{"compound": "Ag4ZnCdO8", "space_group": "F-43m", "system": "on the lattice of Cu4ZnCdO8", "method": "v2-sregTM", "remark": "doubtful: the cells may be in different spin or electronic states, so their differences needn't come from the stated change", "DOS within ~0.4 eV of EF [states/eV per atom]": 0.882}
{"compound": "MnAg3Se4", "space_group": "I-42m", "system": "spins alternating (001) planes", "method": "GGA-PBEsol", "DOS within ~0.4 eV of EF [states/eV per atom]": 0.467, "largest local magnetic moment (spin contribution) [Bohr magnetons]": 2.382, "energy difference ΔE with respect to the ferromagnetically initialised state [meV per Mn atom]": 27.73}
{"compound": "ZrGe5P8", "space_group": "I-4", "method": "OFR2", "DOS within ~0.4 eV of EF [states/eV per atom]": 0.267}
{"compound": "Hf2MoCo6Al3", "space_group": "P4/mmm", "system": "+3.6% biaxial strain in the (001) plane", "method": "BEEF-vdW", "DOS within ~0.4 eV of EF [states/eV per atom]": 0.652, "degree of spin polarisation around EF [%]": 7.20, "largest local magnetic moment (spin contribution) [Bohr magnetons]": 1.192}
{"compound": "CuMoO4", "space_group": "P2/c", "method": "AM05", "DOS within ~0.4 eV of EF [states/eV per atom]": 0.546, "largest local magnetic moment (spin contribution) [Bohr magnetons]": 0.000}
{"compound": "HfPdAu6", "space_group": "C2", "method": "MS1", "DOS within ~0.4 eV of EF [states/eV per atom]": 0.399}
{"compound": "Pd2AlGe", "space_group": "P21/c", "system": "on the lattice of Pd2AlSn", "method": "r2SCAN+SOC", "DOS within ~0.4 eV of EF [states/eV per atom]": 0.304}
{"compound": "VRu2Ga", "space_group": "Fm-3m", "method": "r²SCAN", "DOS within ~0.4 eV of EF [states/eV per atom]": 0.241}
{"compound": "Ge3Bi2Te6", "space_group": "R3m", "method": "r2SCAN+rVV10", "DOS within ~0.4 eV of EF [states/eV per atom]": 0.249}
{"compound": "Li3MgIr4Zn4", "space_group": "Cm", "method": "WC", "DOS within ~0.4 eV of EF [states/eV per atom]": 0.606}
{"compound": "CuNbMo14", "space_group": "Cmmm", "system": "at 8 GPa", "method": "HLE17", "DOS within ~0.4 eV of EF [states/eV per atom]": 0.774}
{"compound": "In2Sb4N3P3", "space_group": "P3m1", "system": "on the lattice of Ga2Sb4N3P3", "method": "TASK", "DOS within ~0.4 eV of EF [states/eV per atom]": 0.332}